Simulation summary

Ga2NiMn (P4/mmm, no. 123) was studied in r2SCAN+SOC, where its magnetocrystalline anisotropy coefficient equals 0.43 MJ/m³ and its MCA energy equals 0.14 meV per magnetic atom. Within r2SCAN+SOC, Ir9CrV2 (P4/mmm, no. 123) is found to have a magnetocrystalline anisotropy coefficient of 1.80 MJ/m³ and a MCA energy of 1.9 meV per magnetic atom. NaMnC3N3 (R-3, no. 148) was studied in r2SCAN+SOC, where its magnetocrystalline anisotropy coefficient equals 0.0087 MJ/m³ and its MCA energy equals 0.0063 meV per magnetic atom. Within r2SCAN+SOC, Ni3Co2La (Cmmm, no. 65) is found to have a magnetocrystalline anisotropy coefficient of 0.098 MJ/m³, a MCA energy of 0.013 meV per magnetic atom, an anisotropy field of 0.42 T, a dimensionless magnetic hardness (κ) of 0.59 and an upper bound on (BH)_max of 69 kJ/m³. Within r2SCAN+SOC, PdCoTiZr (P4mm, no. 99) is found to have a magnetocrystalline anisotropy coefficient of -0.036 MJ/m³ and a MCA energy of -0.014 meV per magnetic atom. Within r2SCAN+SOC, MgCoNiGa (F-43m) is found to have a magnetocrystalline anisotropy coefficient of 0.14 MJ/m³ and a MCA energy of 0.043 meV per magnetic atom. Within r2SCAN+SOC, NiFe3P4 (Pm, no. 6) is found to have a magnetocrystalline anisotropy coefficient of 0.21 MJ/m³, a MCA energy of 0.040 meV per magnetic atom, an anisotropy field of 2.5 T, a dimensionless magnetic hardness (κ) of 2.49 and an upper bound on (BH)_max of 8 kJ/m³. Mn2NiTe6 (P-31m, no. 162) was studied in r2SCAN+SOC, where its magnetocrystalline anisotropy coefficient equals 2.59 MJ/m³, its MCA energy equals 1.8 meV per magnetic atom, its anisotropy field equals 19 T, its dimensionless magnetic hardness (κ) equals 5.35 and its upper bound on (BH)_max equals 23 kJ/m³. Mn2RhPd9 (P4/mmm) was studied in r2SCAN+SOC, where its magnetocrystalline anisotropy coefficient equals 0.31 MJ/m³, its MCA energy equals 0.17 meV per magnetic atom, its anisotropy field equals 0.95 T, its dimensionless magnetic hardness (κ) equals 0.76 and its upper bound on (BH)_max equals 134 kJ/m³. Ni9ScY2 (R-3m, no. 166) was studied in r2SCAN+SOC, where its magnetocrystalline anisotropy coefficient equals -0.30 MJ/m³ and its MCA energy equals -0.039 meV per magnetic atom. Ni3Pd3Se8 (R-3m) was studied in r2SCAN+SOC, where its magnetocrystalline anisotropy coefficient equals 0.12 MJ/m³ and its MCA energy equals 0.19 meV per magnetic atom. FeVO4 (Cmcm) was studied in r2SCAN+SOC, where its magnetocrystalline anisotropy coefficient equals 0.0020 MJ/m³ and its MCA energy equals 0.0009 meV per magnetic atom. Li4MnTaO6 (C2) was studied in r2SCAN+SOC, where its magnetocrystalline anisotropy coefficient equals 0.0039 MJ/m³ and its MCA energy equals 0.0027 meV per magnetic atom. FeCoAs4 (P2/m) was studied in r2SCAN+SOC, where its magnetocrystalline anisotropy coefficient equals 0.028 MJ/m³ and its MCA energy equals 0.0080 meV per magnetic atom. Within r2SCAN+SOC, VMoSe2S2 (P-6m2) is found to have a magnetocrystalline anisotropy coefficient of -0.15 MJ/m³ and a MCA energy of -0.11 meV per magnetic atom. Within r2SCAN+SOC, TcNa2CsO4 (I-42m, no. 121) is found to have a magnetocrystalline anisotropy coefficient of -0.020 MJ/m³ and a MCA energy of -0.017 meV per magnetic atom. Al2PdNi9 (P4/mmm, no. 123) was studied in r2SCAN+SOC, where its magnetocrystalline anisotropy coefficient equals -0.33 MJ/m³ and its MCA energy equals -0.040 meV per magnetic atom. Within r2SCAN+SOC, PtRh3Ni (C2/m, no. 12) is found to have a magnetocrystalline anisotropy coefficient of 0.79 MJ/m³, a MCA energy of 0.33 meV per magnetic atom, an anisotropy field of 5.7 T, a dimensionless magnetic hardness (κ) of 2.86 and an upper bound on (BH)_max of 24 kJ/m³. RuCrTaTi (P4mm, no. 99) was studied in r2SCAN+SOC, where its magnetocrystalline anisotropy coefficient equals 0.13 MJ/m³ and its MCA energy equals 0.046 meV per magnetic atom. SnMn2Cs3Br9 (P-3m1, no. 164) was studied in r2SCAN+SOC, where its magnetocrystalline anisotropy coefficient equals -0.0007 MJ/m³ and its MCA energy equals -0.0011 meV per magnetic atom. VRhNiS4 (Imma, no. 74) was studied in r2SCAN+SOC, where its magnetocrystalline anisotropy coefficient equals 0.047 MJ/m³ and its MCA energy equals 0.017 meV per magnetic atom. Within r2SCAN+SOC, VNi3Se3S (R3m, no. 160) is found to have a magnetocrystalline anisotropy coefficient of -0.30 MJ/m³ and a MCA energy of -0.097 meV per magnetic atom. CuFeHfSc (P4mm, no. 99) was studied in r2SCAN+SOC, where its magnetocrystalline anisotropy coefficient equals 0.51 MJ/m³ and its MCA energy equals 0.21 meV per magnetic atom. RuCrAs (Pnma, no. 62) was studied in r2SCAN+SOC, where its magnetocrystalline anisotropy coefficient equals 0.46 MJ/m³ and its MCA energy equals 0.13 meV per magnetic atom.